Simulation summary

MgGaAlSiN4 [#82] / r2SCAN+rVV10 / density 3.99 g/cm³ / energy above competing phases 34 meV/atom / cohesive energy 5.35 eV/atom
CdSn2I6 [#148] / r2SCAN+rVV10 / net moment 0.00 μB per atom
ErTaO4 [P2/c], temperature: 300 / DFT (r2SCAN) / lattice thermal conductivity along c at 300 K by the Boltzmann equation in r2SCAN 7.42 W/(m K)
lutetium pyrogermanate (Lu2Ge2O7) [#43] / r2SCANh / energy of formation -2.80 eV per atom
(001)-oriented Ba3Sn2O5S2 surface [#123] / r2SCAN+rVV10 / surface energy 0.35 J/m²
RaNiO3 [#194] / DFT (r2SCAN) / Debye mean of the sound speeds 2.17 km/s / highest sound speed in any direction 5.79 km/s / lowest sound speed in any direction 1.24 km/s / acoustic impedance of a polycrystal 33.2 MRayl / least lattice thermal conductivity at 300 K by Cahill's model 0.74 W/(m K)
Al3AsS6 [#173] / DFT (r2SCAN) / bulk modulus 23 GPa
CH2 [P21/m] / HSE06+D3 / net moment 0.00 μB per atom
CaGa2N2 [#187] / HSE06 with spin-orbit coupling where it matters, averaged at 300 K, over all directions / mean hole mass in HSE06 0.41 mₑ
(0001)-oriented AgCu5O3 surface [#164] / DFT (r2SCAN) / surface energy 0.44 J/m²
GaPSe4 [I-4] / DFT (r2SCAN) / volume 26.8 Å³ per atom
ErZr3Hg4 [#229] / DFT (r2SCAN) / volume 22.2 Å³ per atom
CuSc3O5 [#15] / r2SCAN+U / net moment 0.00 μB per atom
Ni2Cu3Zn4Ga [P4/mmm] / DFT (r2SCAN) / net moment 0.00 μB per atom
Mg2AgB3 [#164] / DFT (r2SCAN) / bulk modulus 119 GPa
InRh3S6 [#141], temperature: 900, bands: hse06, carriers: holes, doping: 19 / r2SCAN's bands fitted to HSE06's (with spin-orbit coupling) / band gap of the bands used, in HSE06 with spin-orbit coupling 1.38 eV
ZnSc8Hf6N15 [#12] / DFT (r2SCAN) / contrast of the reflectance between polarisations at 633 nm 3 points / redness a* less yellowness b* 69
tetragonal diplatinum silicide / DFT (r2SCAN) / energy of formation -0.77 eV per atom [expt.: formation enthalpy -213 kJ/mol (298 K)]
LaGdCuTiO6 [#2] / r2SCAN+U / shear modulus 62 GPa / Young's modulus 165 GPa
BiFe2SbO6 [#146] / r2SCAN+U / largest atomic moment 3.92 μB / magnetisation 0.00 T / lead of parallel spins over the best other order -204 meV per magnetic atom
ordered Ga0.25Al0.75As [#160] / DFT (r2SCAN) / energy of formation -0.58 eV per atom
ScHfZnGa3Al10 [#99] / DFT (PBEsol) / shear modulus 47 GPa / Young's modulus 121 GPa
Na6Ho8O12(O2)3 [#14] / r2SCAN0 (remark: 4f moments left out) / net moment 0.00 μB per atom
LiLa2VO6 [#2], temperature: 300 / hybrid DFT (HSE06) / lattice thermal conductivity along c at 300 K by the Boltzmann equation in HSE06 2.16 W/(m K)